Relaxed structures from a DFT study of B on Al's site at the As core of the 30° Shockley partial in AlAs (F-43m)

They can include metastable forms and reference structures, such as a clean host or a free molecule. Learned potentials proposed many of the starting structures, and made any amorphous part.

The defect in the dipole's cell (Al287As288B), relaxed in r2SCAN:
576
Lattice="21.4726 -19.6914 0.9582 20.3661 19.6914 -0.876 0 0 16.0645" pbc="T T T"
As 12.514 9.414 -0.375
Al 14.851 10.228 -0.253
Al 28.767 10.226 -0.319
As 17.214 6.138 -0.203
As 24.184 6.131 -0.178
Al 26.496 6.945 -0.234
Al 19.541 6.952 -0.172
As 19.518 9.41 -0.187
As 26.463 9.402 -0.239
Al 21.841 10.227 -0.183
As 14.882 12.692 -0.228
Al 17.216 13.51 -0.154
Al 24.166 13.505 -0.179
Al 17.278 3.683 -0.134
Al 24.255 3.674 -0.12
As 21.85 12.687 -0.147
As 17.287 15.971 -0.065
As 24.233 15.963 -0.087
Al 22.065 0.399 0.028
Al 19.622 16.806 -0.043
Al 15.232 0.408 0.052
Al 26.907 -2.863 0.222
As 12.99 -0.475 0.157
Al 12.931 -2.932 0.337
As 29.343 -6.953 0.383
As 31.695 -3.598 0.369
Al 10.711 -6.26 0.512
Al 31.673 -6.083 0.474
As 8.396 -7.028 0.581
As 10.631 -3.831 0.69
Al 6.179 -2.897 0.715
Al 34.052 -2.819 0.825
As 6.161 -0.426 0.877
Al 3.92 0.445 0.968
As 41.284 -0.421 1.064
Al 38.983 0.412 1.128
As 34.214 -0.374 1.224
As 4.24 2.887 1.209
Al 6.604 3.669 1.278
As 6.657 6.134 1.378
Al 34.544 3.753 1.474
As 34.582 6.204 1.509
As 32.237 3.021 1.632
Al 8.999 6.931 1.557
Al 11.348 10.264 1.61
As 11.403 2.751 1.675
As 13.693 6.111 1.711
Al 29.953 7.005 1.654
As 29.937 9.451 1.671
Al 13.735 3.643 1.788
Al 27.722 3.68 1.826
As 20.712 6.14 1.842
As 27.661 6.142 1.767
Al 16.028 6.942 1.791
Al 23.032 6.959 1.83
As 16.02 9.405 1.766
As 23.011 9.422 1.819
Al 18.35 10.226 1.819
Al 25.328 10.246 1.777
As 25.346 12.716 1.806
As 9.603 -0.888 1.898
As 30.081 -0.43 1.917
As 18.458 2.864 1.893
As 25.418 2.857 1.892
Al 20.777 3.681 1.903
As 18.371 12.687 1.854
Al 20.696 13.509 1.869
Al 23.082 16.803 1.929
As 23.253 -0.423 2.038
Al 25.56 0.4 2.003
As 20.76 15.97 1.955
As 16.309 -0.414 2.11
Al 11.745 0.323 2.089
Al 18.61 0.411 2.057
As 18.761 -16.815 2.207
Al 21.076 -15.986 2.169
As 21.142 -13.525 2.246
As 21.073 -3.691 2.181
Al 16.436 -2.87 2.208
Al 23.392 -2.877 2.183
Al 16.525 -12.688 2.307
Al 23.466 -12.707 2.256
As 16.529 -10.233 2.331
As 23.49 -10.246 2.283
Al 18.842 -9.421 2.286
Al 25.818 -9.433 2.327
As 18.819 -6.963 2.268
As 25.811 -6.972 2.297
Al 21.136 -6.148 2.251
As 14.141 -3.71 2.307
As 28.097 -3.69 2.271
Al 30.422 -2.832 2.306
Al 32.214 0.668 2.3
Al 14.18 -6.167 2.351
Al 28.14 -6.148 2.367
B 9.567 -3.01 2.368
As 30.497 -10.281 2.47
Al 11.892 -9.456 2.463
As 11.883 -7.01 2.495
As 32.843 -6.947 2.513
Al 7.299 -6.151 2.595
As 7.531 -3.676 2.603
Al 35.188 -6.158 2.727
As 35.247 -3.697 2.814
Al 7.532 0.343 2.779
Al 37.602 -2.884 2.908
As 2.842 -0.424 2.977
Al 0.551 0.421 3.033
As 37.822 -0.429 3.114
Al 35.519 0.376 3.214
As 7.833 2.781 3.261
As 35.665 2.86 3.443
Al 33.43 6.999 3.54
Al 10.185 3.581 3.613
As 10.182 6.066 3.592
As 12.515 9.412 3.641
Al 31.143 3.823 3.673
As 31.101 6.257 3.66
Al 12.51 6.935 3.695
Al 28.781 10.249 3.691
As 14.941 2.857 3.835
As 28.887 2.858 3.823
As 17.212 6.135 3.813
As 24.192 6.138 3.836
Al 19.54 6.952 3.843
Al 26.503 6.961 3.777
As 19.522 9.412 3.827
As 26.474 9.42 3.775
Al 14.849 10.233 3.762
Al 21.845 10.232 3.83
As 14.874 12.699 3.789
Al 24.184 13.519 3.825
As 21.947 2.859 3.919
Al 17.274 3.677 3.882
Al 24.255 3.679 3.892
As 21.864 12.695 3.862
Al 17.208 13.512 3.864
As 24.29 15.981 3.878
As 26.687 -0.423 4.045
Al 22.093 0.403 4.036
Al 28.992 0.38 3.962
As 17.27 15.972 3.958
Al 19.603 16.804 3.974
As 19.794 -0.419 4.058
Al 15.092 0.413 4.085
As 22.224 -16.809 4.171
Al 17.601 -15.993 4.23
Al 24.554 -15.982 4.181
As 17.598 -3.695 4.215
As 24.571 -3.698 4.214
As 10.536 -3.566 4.239
Al 19.907 -2.874 4.182
Al 26.896 -2.87 4.247
As 12.763 -0.422 4.214
As 17.666 -13.527 4.3
As 24.627 -13.522 4.267
Al 19.981 -12.705 4.263
Al 26.962 -12.712 4.331
As 19.998 -10.243 4.292
As 26.997 -10.246 4.347
Al 22.32 -9.426 4.288
As 15.351 -6.973 4.344
As 22.303 -6.967 4.268
Al 17.658 -6.152 4.278
Al 24.629 -6.155 4.292
Al 12.905 -2.875 4.254
As 13.067 -10.249 4.441
Al 15.373 -9.427 4.352
As 29.347 -6.948 4.399
Al 10.665 -6.09 4.432
As 31.709 -3.589 4.381
Al 29.332 -9.425 4.453
Al 31.678 -6.078 4.487
As 8.397 -6.988 4.597
Al 6.273 -2.901 4.659
Al 34.09 -2.849 4.828
As 6.426 -0.436 4.841
Al 4.09 0.413 4.946
Al 32.284 0.667 4.89
As 41.216 -0.422 5.094
Al 38.919 0.415 5.165
As 4.272 2.869 5.212
As 34.425 -0.441 5.259
Al 6.624 3.661 5.263
As 6.667 6.129 5.374
Al 34.567 3.758 5.477
As 34.591 6.207 5.531
Al 9.005 6.931 5.564
Al 11.349 10.266 5.624
As 11.399 2.793 5.713
As 32.28 2.999 5.653
As 13.697 6.123 5.731
Al 29.948 7.02 5.682
As 29.934 9.465 5.689
Al 13.742 3.658 5.814
Al 27.713 3.687 5.814
As 27.657 6.149 5.779
Al 16.032 6.948 5.806
Al 23.026 6.947 5.844
As 16.023 9.41 5.779
As 22.994 9.404 5.835
Al 18.354 10.228 5.832
Al 25.309 10.216 5.794
As 25.3 12.671 5.827
As 18.46 2.861 5.906
As 25.41 2.859 5.905
Al 20.778 3.676 5.918
As 20.709 6.133 5.856
As 18.377 12.689 5.864
Al 20.703 13.512 5.876
As 20.779 15.973 5.95
Al 23.107 16.808 5.91
As 30.277 -0.364 5.96
Al 18.621 0.407 6.042
Al 25.527 0.401 6.035
As 16.324 -0.42 6.062
As 23.229 -0.425 6.068
As 18.746 -16.813 6.225
Al 21.064 -15.983 6.187
As 21.068 -3.692 6.206
Al 16.402 -2.877 6.196
Al 23.387 -2.878 6.204
As 21.137 -13.522 6.264
Al 16.53 -12.684 6.324
Al 23.46 -12.699 6.273
As 23.49 -10.238 6.3
Al 18.842 -9.418 6.306
Al 25.821 -9.425 6.344
As 18.816 -6.961 6.292
As 25.819 -6.962 6.314
Al 14.169 -6.162 6.341
Al 21.133 -6.149 6.271
As 14.088 -3.707 6.256
As 28.122 -3.668 6.284
Al 30.453 -2.795 6.318
Al 11.661 0.398 6.285
As 16.529 -10.228 6.355
Al 11.881 -9.425 6.431
As 11.856 -6.966 6.404
Al 28.151 -6.133 6.383
As 30.499 -10.282 6.482
As 32.841 -6.946 6.53
Al 9.534 -2.988 6.519
Al 7.242 -6.216 6.629
As 7.244 -3.771 6.7
Al 35.184 -6.157 6.753
As 35.234 -3.695 6.856
Al 37.587 -2.877 6.936
As 2.874 -0.415 6.921
Al 0.575 0.419 7.001
Al 7.372 0.446 6.97
As 9.543 -0.602 7.243
As 37.771 -0.417 7.174
Al 35.469 0.438 7.304
As 7.784 2.864 7.306
As 35.663 2.899 7.474
Al 33.419 7.021 7.549
Al 10.168 3.612 7.644
As 10.175 6.09 7.613
Al 31.121 3.762 7.664
As 31.109 6.215 7.664
Al 12.509 6.946 7.713
As 12.516 9.421 7.656
Al 28.767 10.237 7.712
As 14.965 2.862 7.849
As 28.853 2.885 7.828
As 17.218 6.143 7.828
Al 26.497 6.945 7.797
As 19.516 9.411 7.844
As 26.464 9.402 7.793
Al 14.854 10.232 7.778
Al 21.837 10.224 7.847
As 14.884 12.696 7.802
Al 24.155 13.499 7.847
Al 29.028 0.434 7.912
As 21.942 2.854 7.939
Al 17.286 3.689 7.896
Al 24.254 3.673 7.912
As 24.184 6.13 7.854
Al 19.543 6.953 7.859
As 21.841 12.684 7.881
Al 17.219 13.512 7.875
As 24.185 15.958 7.921
As 26.725 -0.413 8.032
As 17.292 15.973 7.963
Al 19.629 16.806 7.98
As 19.753 -0.417 8.084
Al 15.237 0.42 8.078
Al 22.064 0.397 8.062
As 22.232 -16.811 8.176
Al 24.564 -15.984 8.182
As 17.561 -3.686 8.224
As 24.578 -3.692 8.229
Al 19.88 -2.873 8.194
As 12.994 -0.456 8.171
Al 17.607 -15.985 8.255
As 17.668 -13.521 8.321
As 24.631 -13.524 8.273
Al 19.983 -12.701 8.282
Al 26.968 -12.723 8.337
As 20.001 -10.24 8.31
Al 22.322 -9.424 8.306
As 22.307 -6.964 8.285
Al 24.633 -6.15 8.307
Al 17.638 -6.144 8.294
Al 13.002 -2.92 8.306
Al 26.905 -2.863 8.256
As 26.999 -10.254 8.36
As 13.035 -10.209 8.446
Al 15.355 -9.416 8.366
As 15.323 -6.957 8.356
As 29.344 -6.954 8.415
As 10.759 -3.878 8.431
As 31.696 -3.598 8.402
Al 29.332 -9.431 8.467
Al 10.739 -6.291 8.478
Al 31.674 -6.083 8.506
As 8.402 -7.013 8.615
Al 6.115 -2.898 8.724
Al 34.054 -2.819 8.858
As 6.156 -0.427 8.89
Al 3.917 0.445 8.991
As 41.287 -0.421 9.098
Al 38.985 0.411 9.162
As 4.239 2.888 9.239
As 34.215 -0.374 9.257
Al 6.597 3.689 9.306
As 6.655 6.149 9.407
Al 34.542 3.762 9.507
As 34.576 6.216 9.543
Al 9.002 6.935 9.59
Al 11.35 10.267 9.643
As 11.44 2.818 9.706
As 32.237 3.023 9.664
As 13.707 6.14 9.744
Al 29.952 7.009 9.685
As 29.935 9.455 9.702
As 9.6 -0.618 9.779
Al 13.762 3.681 9.821
As 27.661 6.142 9.799
Al 16.039 6.956 9.823
As 16.024 9.416 9.799
Al 25.307 10.216 9.81
As 25.3 12.673 9.84
As 30.081 -0.429 9.949
As 18.453 2.861 9.927
As 25.417 2.856 9.925
Al 20.773 3.675 9.936
Al 27.722 3.68 9.858
As 20.705 6.132 9.875
Al 23.024 6.946 9.863
As 22.992 9.404 9.852
Al 18.353 10.23 9.851
As 18.371 12.691 9.886
Al 20.694 13.51 9.901
Al 25.558 0.399 10.036
As 20.752 15.97 9.986
Al 23.07 16.805 9.96
As 16.296 -0.414 10.143
As 23.25 -0.424 10.072
Al 11.785 0.404 10.099
Al 18.601 0.408 10.091
As 18.762 -16.816 10.239
Al 21.077 -15.986 10.2
As 21.06 -3.69 10.214
Al 16.42 -2.871 10.244
Al 23.384 -2.878 10.216
As 21.144 -13.525 10.279
Al 16.521 -12.682 10.34
Al 23.467 -12.707 10.287
As 23.491 -10.246 10.315
Al 18.837 -9.417 10.318
As 18.81 -6.958 10.301
As 25.812 -6.972 10.329
Al 21.129 -6.147 10.283
As 14.119 -3.701 10.342
As 28.098 -3.69 10.303
Al 30.423 -2.831 10.338
Al 32.214 0.67 10.332
As 16.521 -10.225 10.364
Al 25.82 -9.433 10.357
Al 14.17 -6.159 10.382
Al 28.141 -6.149 10.399
Al 9.568 -3.019 10.408
As 30.499 -10.277 10.503
Al 11.886 -9.436 10.492
As 11.866 -6.985 10.521
As 32.845 -6.945 10.546
Al 7.24 -6.209 10.634
As 7.26 -3.758 10.682
Al 35.191 -6.157 10.759
As 35.252 -3.696 10.846
Al 7.51 0.412 10.776
Al 37.61 -2.884 10.941
As 2.856 -0.422 11.011
As 37.824 -0.428 11.147
Al 0.561 0.419 11.067
Al 35.52 0.377 11.246
As 7.819 2.824 11.298
As 35.665 2.862 11.473
Al 10.187 3.587 11.649
As 10.183 6.072 11.629
Al 33.424 7.016 11.575
Al 31.143 3.825 11.705
As 31.1 6.26 11.691
Al 12.511 6.94 11.73
As 12.516 9.416 11.675
Al 28.776 10.243 11.725
As 17.209 6.131 11.846
Al 26.501 6.955 11.811
As 26.469 9.412 11.807
Al 14.851 10.235 11.797
As 14.875 12.701 11.823
As 14.937 2.854 11.87
As 28.887 2.859 11.855
Al 17.27 3.673 11.918
Al 24.253 3.675 11.925
As 24.189 6.133 11.869
Al 19.536 6.948 11.877
As 19.516 9.408 11.86
Al 21.838 10.226 11.864
As 21.851 12.688 11.898
Al 17.21 13.513 11.898
Al 24.168 13.508 11.865
As 24.229 15.974 11.938
Al 28.992 0.381 11.994
As 21.943 2.855 11.953
As 17.275 15.973 11.994
Al 19.61 16.804 12.014
As 19.787 -0.421 12.091
As 26.687 -0.423 12.077
Al 15.069 0.406 12.119
Al 22.088 0.4 12.069
As 22.225 -16.81 12.203
Al 24.554 -15.982 12.212
As 24.57 -3.698 12.244
Al 19.893 -2.876 12.218
As 12.729 -0.43 12.246
Al 17.602 -15.992 12.261
As 17.666 -13.526 12.33
As 24.628 -13.522 12.299
Al 19.981 -12.705 12.294
As 19.997 -10.242 12.322
Al 22.319 -9.426 12.319
As 22.302 -6.967 12.298
Al 24.628 -6.156 12.323
Al 17.649 -6.148 12.313
As 17.578 -3.692 12.258
Al 12.942 -2.884 12.345
Al 26.895 -2.87 12.278
Al 26.961 -12.707 12.364
As 26.997 -10.242 12.38
Al 15.365 -9.419 12.387
As 15.338 -6.965 12.38
As 29.348 -6.948 12.432
As 31.712 -3.588 12.413
As 13.053 -10.225 12.482
Al 29.333 -9.424 12.486
Al 10.681 -6.138 12.522
Al 31.679 -6.078 12.52
As 8.392 -6.996 12.63
As 10.63 -3.651 12.552
Al 6.184 -2.898 12.736
Al 34.092 -2.849 12.859
As 6.461 -0.435 12.866
Al 32.284 0.668 12.921
Al 4.114 0.411 12.983
As 41.223 -0.423 13.129
Al 38.925 0.414 13.198
As 4.269 2.87 13.245
As 34.425 -0.44 13.29
Al 6.614 3.675 13.303
As 6.664 6.139 13.412
Al 34.567 3.759 13.506
As 34.59 6.209 13.558
Al 9.005 6.932 13.6
As 32.28 3 13.684
Al 29.949 7.018 13.715
As 29.933 9.462 13.723
Al 11.349 10.267 13.658
As 11.384 2.765 13.753
Al 13.729 3.643 13.849
Al 27.713 3.686 13.847
As 13.69 6.111 13.765
As 27.657 6.148 13.813
Al 16.027 6.941 13.839
As 16.02 9.405 13.813
Al 25.305 10.21 13.826
As 18.456 2.858 13.941
As 25.41 2.858 13.938
As 20.705 6.13 13.89
Al 23.024 6.943 13.877
As 22.991 9.4 13.868
Al 18.351 10.225 13.867
As 18.376 12.687 13.9
As 25.293 12.664 13.861
Al 20.701 13.511 13.916
As 30.277 -0.364 13.992
Al 20.775 3.673 13.951
As 20.777 15.972 14.001
Al 23.104 16.808 13.979
As 16.312 -0.425 14.095
As 23.229 -0.426 14.099
Al 18.613 0.404 14.074
Al 25.527 0.401 14.066
Al 21.066 -15.985 14.219
As 21.069 -3.693 14.234
Al 23.388 -2.879 14.234
As 18.747 -16.814 14.256
As 21.138 -13.523 14.295
Al 23.461 -12.699 14.305
As 23.491 -10.239 14.331
Al 18.842 -9.419 14.336
As 18.815 -6.962 14.321
As 25.82 -6.962 14.345
Al 21.133 -6.15 14.302
As 28.123 -3.668 14.315
Al 16.398 -2.879 14.26
Al 30.453 -2.795 14.349
Al 11.638 0.363 14.349
Al 16.53 -12.684 14.354
As 16.528 -10.228 14.384
Al 25.821 -9.425 14.378
Al 14.17 -6.161 14.391
Al 28.151 -6.133 14.414
As 14.083 -3.707 14.358
As 30.499 -10.281 14.517
Al 11.879 -9.418 14.495
As 11.855 -6.956 14.507
As 32.841 -6.946 14.563
Al 7.234 -6.227 14.663
As 7.228 -3.784 14.731
Al 9.525 -3.027 14.722
Al 35.184 -6.156 14.786
As 35.234 -3.694 14.888
Al 37.588 -2.877 14.969
As 2.887 -0.415 14.958
Al 0.584 0.419 15.036
Al 7.388 0.426 15.026
As 37.771 -0.418 15.205
Al 35.469 0.437 15.334
As 7.777 2.852 15.332
As 9.539 -0.647 15.395
As 35.664 2.897 15.502
As 10.172 6.078 15.647
Al 33.423 7.009 15.583
Al 10.156 3.597 15.679
Al 31.121 3.76 15.696
As 31.11 6.212 15.697
Al 12.504 6.937 15.747
Al 29.028 0.433 15.944
As 14.956 2.849 15.883
As 28.853 2.884 15.86
As 21.943 2.855 15.971
As 19.755 -0.417 16.113
As 26.726 -0.413 16.064
As 22.233 -16.811 16.21
Al 24.564 -15.985 16.217
Al 19.894 -2.872 16.228
Al 17.608 -15.986 16.285
As 17.669 -13.522 16.35
As 24.63 -13.525 16.306
Al 19.984 -12.703 16.313
As 20.003 -10.241 16.339
Al 22.323 -9.425 16.337
As 22.309 -6.965 16.315
Al 24.634 -6.15 16.338
Al 17.647 -6.149 16.328
As 17.582 -3.691 16.263
As 24.581 -3.692 16.259
Al 26.968 -12.724 16.376
As 26.998 -10.255 16.395
Al 15.361 -9.422 16.401
As 15.334 -6.965 16.393
As 13.045 -10.225 16.486
Al 29.331 -9.43 16.501
